Computed values

PBEsol on HSE06 bands + SOC gives rock-salt SrSe (Fm-3m) a 300 K electron mobility averaged over x, y and z of 53.58 cm2/V·s.

PBEsol on HSE06 bands + SOC gives T2-MgAl2C2 (P-3m1) a 300 K electron mobility averaged over x, y and z of 226.3 cm2/V·s, a 300 K electron mobility parallel to the basal plane of 232.9 cm2/V·s, a mobility of electrons parallel to the c axis at T = 300 K of 212.9 cm2/V·s, a μ_p at 300 K (isotropic average) of 55.17 cm2/V·s, an in-plane (ab) hole mobility at 300 K of 21.25 cm2/V·s and a c-axis μ_p at 300 K of 123.0 cm2/V·s.

PBEsol on HSE06 bands + SOC gives 1T-tin(IV) sulfide (+0.5% biaxial strain in the (0001) plane) a 300 K electron mobility averaged over x, y and z of 74.00 cm2/V·s, an average electron mobility in the strained plane at 300 K of 77.81 cm2/V·s, an out-of-plane electron mobility at 300 K under in-plane strain of 66.37 cm2/V·s, a μ_p at 300 K (isotropic average) of 18.07 cm2/V·s, a mean in-plane hole mobility at 300 K (plane of strain) of 5.891 cm2/V·s and a hole mobility μ_h normal to the plane of strain at 300 K of 42.42 cm2/V·s. Experiment gives SnS2 (P-3m1) an electron mobility of 46 cm²/(V s) (single crystal, 298 K, n-type, vapor transport, annealed 500 C in <1 atm sulfur).

PBEsol on HSE06 bands + SOC gives delafossite AgInO2 (R-3m) (at 8 GPa) a 300 K electron mobility averaged over x, y and z of 312.8 cm2/V·s, a 300 K electron mobility parallel to the basal plane of 266.3 cm2/V·s, a mobility of electrons parallel to the c axis at T = 300 K of 405.9 cm2/V·s, a μ_p at 300 K (isotropic average) of 28.01 cm2/V·s, an in-plane (ab) hole mobility at 300 K of 29.90 cm2/V·s and a c-axis μ_p at 300 K of 24.23 cm2/V·s. Experiment gives AgInO2 (delafossite, R-3m) an electron mobility of 1.4 cm²/(V s) (film, 3.3e+20 carriers per cm³, 298 K, Hall mobility, Sn-doped, degenerate n-type).

PBEsol on HSE06 bands + SOC gives trigonal CaGaSiH (P3m1, trigonal) a 300 K electron mobility averaged over x, y and z of 292.0 cm2/V·s, a 300 K electron mobility parallel to the basal plane of 355.0 cm2/V·s, a mobility of electrons parallel to the c axis at T = 300 K of 165.9 cm2/V·s, a μ_p at 300 K (isotropic average) of 414.3 cm2/V·s, an in-plane (ab) hole mobility at 300 K of 459.6 cm2/V·s and a c-axis μ_p at 300 K of 323.8 cm2/V·s.

PBEsol on HSE06 bands + SOC predicts that trigonal silver aluminum disulfide (P3m1, trigonal) has a 300 K electron mobility averaged over x, y and z of 60.35 cm2/V·s, a 300 K electron mobility parallel to the basal plane of 69.79 cm2/V·s, a mobility of electrons parallel to the c axis at T = 300 K of 41.47 cm2/V·s, an electron mobility parallel to the applied stress at 300 K of 41.47 cm2/V·s, a μ_n (⊥ stress, avg., 300 K) of 69.79 cm2/V·s and a μ_p at 300 K (isotropic average) of 12.36 cm2/V·s.

PBEsol on HSE06 bands + SOC predicts that B1 magnesium sulphide (+3% uniaxial strain along [110]) has a 300 K electron mobility averaged over x, y and z of 123.5 cm2/V·s, an electron mobility parallel to the applied stress at 300 K of 162.1 cm2/V·s, a μ_n (⊥ stress, avg., 300 K) of 104.3 cm2/V·s, a μ_p at 300 K (isotropic average) of 32.31 cm2/V·s, a 300 K mobility of holes in the loading direction of 6.624 cm2/V·s and an average μ_h normal to the stress axis at 300 K of 45.16 cm2/V·s.

PBEsol on HSE06 bands + SOC predicts that rhombohedral MgCaO2 (R-3m, rhombohedral) has a 300 K electron mobility averaged over x, y and z of 190.3 cm2/V·s, a 300 K electron mobility parallel to the basal plane of 191.1 cm2/V·s and a mobility of electrons parallel to the c axis at T = 300 K of 188.8 cm2/V·s.

PBEsol on HSE06 bands + SOC predicts that antifluorite dipotassium sulfide (at 2 GPa) has a 300 K electron mobility averaged over x, y and z of 61.90 cm2/V·s.

PBEsol on HSE06 bands + SOC predicts that tetragonal ordered Mg0.5Zn0.5O (P4/mmm, tetragonal) (remark: doubtful) has a 300 K electron mobility averaged over x, y and z of 314.6 cm2/V·s, a 300 K electron mobility parallel to the basal plane of 313.5 cm2/V·s and a mobility of electrons parallel to the c axis at T = 300 K of 316.8 cm2/V·s.

PBEsol on HSE06 bands + SOC gives B1 calcium monotelluride a 300 K electron mobility averaged over x, y and z of 93.87 cm2/V·s, an average electron mobility in the strained plane at 300 K of 93.87 cm2/V·s, an out-of-plane electron mobility at 300 K under in-plane strain of 93.87 cm2/V·s, a μ_p at 300 K (isotropic average) of 77.32 cm2/V·s, a mean in-plane hole mobility at 300 K (plane of strain) of 77.32 cm2/V·s and a hole mobility μ_h normal to the plane of strain at 300 K of 77.32 cm2/V·s.

PBEsol on HSE06 bands + SOC gives zinc-blende GaP (F-43m) (-2% biaxial strain in the (111) plane) a 300 K electron mobility averaged over x, y and z of 213.5 cm2/V·s, an average electron mobility in the strained plane at 300 K of 163.9 cm2/V·s, an out-of-plane electron mobility at 300 K under in-plane strain of 312.6 cm2/V·s, a μ_p at 300 K (isotropic average) of 358.7 cm2/V·s, a mean in-plane hole mobility at 300 K (plane of strain) of 464.6 cm2/V·s and a hole mobility μ_h normal to the plane of strain at 300 K of 146.9 cm2/V·s. In the lab, unstrained GaP (F-43m) shows an electron mobility of 200 cm²/(V s). In the lab, unstrained GaP (zincblende, F-43m) shows a hole mobility of 150 cm²/(V s) (300 K).